DFT results

We ran PET-OMat-S (machine-learned potential) on Ga₃Al₂N₂Sb₂P (Cm, No. 8) and found that its formation energy is -0.20 eV per atom.
We ran OFR2 on AuSnAs (C2) (remark: doubtful: it includes the strain energy of another functional's geometry) and found that its formation energy is -0.09 eV per atom.
When Sc4Zr3TiCo8 (Pm-3m) is calculated with DFT (PBEsol), the formation energy is -0.35 eV per atom.
When Sc6O4N (C2) is calculated with r2SCAN meta-GGA, the formation energy is -2.74 eV per atom.
When WMoSSe₃ (P2/m, No. 10) is calculated with r2SCAN+D3(BJ), the formation energy is -0.77 eV per atom.
When Sc₉ZrIn₂ (P4/mmm, No. 123) is calculated with r2SCAN meta-GGA, the formation energy is -0.23 eV per atom.
We ran DFT-LDA on Ta3Nb2VN3 (Cm) (remark: doubtful: it includes the strain energy of another functional's geometry) and found that its formation energy is -1.21 eV per atom.
When a 2D sheet of ordered W₀.₆Mo₀.₄S₂ (Cm, No. 8) (1 layer thick) is calculated with PET-OMAD-S+D3(BJ) (machine-learned potential), the formation energy is -0.90 eV per atom.
We ran PET-MAD-S 1.6 (machine-learned potential) on In₆Al₇ (R3̄m, No. 166) and found that its formation energy is 0.11 eV per atom.
When YLu3Sc4In2N10 (C2) is calculated with r2SCAN meta-GGA, the formation energy is -1.68 eV per atom.
We ran revTPSS on Sc₂AsPO₈ (Amm2, No. 38) (remark: doubtful: it includes the strain energy of another functional's geometry) and found that its formation energy is -2.52 eV per atom.
When Mg4Zn4Te3Se5 (P1) is calculated with PET-OMat-S+D3(BJ) (machine-learned potential), the formation energy is -0.79 eV per atom.